We ran r²SCAN on fluorite-type MnF₂ and found that its shear modulus G is 36 GPa and its elastic modulus is 99 GPa. Measurements on MnF2 (rutile, P42/mnm) find a shear modulus of 29.99 GPa (293 K, Hill average of single-crystal constants, pulse ultrasonic).
We ran r²SCAN on the ytterbium iron nickel antimonide YbFe₃NiSb₁₂ (space group R3̄) and found that its shear modulus G is 62 GPa and its elastic modulus is 152 GPa.
When SrY₅P₂S₄ (space group P6₃/mmc) is calculated with r²SCAN, the shear modulus G is 54 GPa and the elastic modulus is 134 GPa.
We ran r²SCAN on the tin germanide Sn₁₇Ge₆ (space group I4̄3m) and found that its shear modulus G is 24 GPa and its elastic modulus is 61 GPa.